Calculated properties

Within HSE, HfFeRhIn (F4̄3m) (on the lattice of HfFeRhAl) is found to have a largest local spin magnetic moment μ_spin of 0.001 μB.

Within GGA-PBEsol, PtNi₄ (I4/m) (+0.8% biaxial strain in the (001) plane) is found to have a D(E) averaged from about 0.2 eV below to about 0.2 eV above EF of 1.519 states/eV per atom, a spin polarisation near the Fermi level of -73.35 %, a largest local spin magnetic moment μ_spin of 0.637 μB, an E_MCA (positive: easy axis, negative: easy plane) of -0.344 meV atom⁻¹, a MAE per unit volume (positive for easy-axis anisotropy) of -4.803 MJ/m³ and a mL (most magnetic element) of 0.026 μB.

C15 TaCo₂ was studied in r²SCAN+rVV10, where its D(E) averaged from about 0.2 eV below to about 0.2 eV above EF equals 0.777 states/eV per atom, its spin polarisation near the Fermi level equals 25.09 % and its largest local spin magnetic moment μ_spin equals 1.491 μB.

Within HSE, CaZn₂O₃ (Immm) is found to have a θD from the mean sound velocity of 479.4 K.

Within GGA-PBEsol, NpAl₃ (Pm3̄m) is found to have a total magnetic moment per atom of 0.00 μB/atom.

selenious anhydride (P4₂/mbc) (+2.25% shear strain between [110] and [001]) was studied in B3LYP, where its calculated band-gap energy equals 5.35 eV.

Within r²SCAN, Bi₂LaAlO₆ (R3) is found to have an E_form of -2.29 eV atom⁻¹.

Within SevenNet-l3i5+D3(BJ) (machine-learned potential), Cd₃SSe₂ (P3m1) (+1.2% uniaxial strain along [0001]) is found to have a volume of 27.7 A^3/atom.

In₄GaP₂Sb₃ (C2) was studied in PET-OMat-S (machine-learned potential), where its volume equals 24.6 A^3/atom.

Pd9AuSn2 (P-3m1) was studied in MACE-MPA-0 (machine-learned potential), where its elastic stiffness constant C11 equals 222.9 GPa, its elastic stiffness constant C12 equals 126.3 GPa, its elastic stiffness constant C13 equals 94.18 GPa, its elastic stiffness constant C33 equals 262.9 GPa and its elastic stiffness constant C44 equals 18.65 GPa.

Within HSE, K₂LiAlH₆ (Fm3̄m) is found to have an E_form of -0.30 eV atom⁻¹.

Within PET-OMat-S (machine-learned potential), Cu2SnBi (P-3m1) (P-3m1 order with 25% unlike pairs) is found to have a bulk modulus B0 of 67 GPa.

CePt2Zn3 (P6/mmm) was studied in MACE-MPA-0 (machine-learned potential), where its volume equals 17.8 A^3/atom.

Within GGA-PBEsol, cupric molybdate (Cmcm) (+0.8% uniaxial strain along [100]) is found to have a total magnetic moment per atom of 0.17 μB/atom.

Pd6SbTe2 (I4mm) (+0.5% biaxial strain in the (001) plane) was studied in GGA-PBEsol, where its volume equals 18.6 A^3/atom.

TaW3S5Se3 (Cm) (+2% biaxial strain in the (100) plane, other dimensions held) was studied in r²SCAN+D3(BJ), where its average nearest-neighbour interatomic distance equals 2.454 Å, its shortest center-to-vertex distance in the S coordination polyhedron equals 2.413 Å and its maximum distance from S to its first-shell neighbors equals 2.472 Å.